compound	space group	case	theory	remark	share of the ballistic conductance (on the undercoordinated atoms) [%]
ZrSi2	Cmcm	free-standing 0.84 nm diameter [001] nanowire, 12 atoms per repeat, as Zr4Si8, 300 K, current along the wire, by projection on atomic spheres	r²SCAN	magnetic here, unlike the bulk, perhaps spuriously; another spin state competes	90.0